First-principles data

Cs2AgBiCl6 double perovskite in Fm-3m, (111) surface | r2SCAN meta-GGA | E$_{surf}$ 0.19 J/m2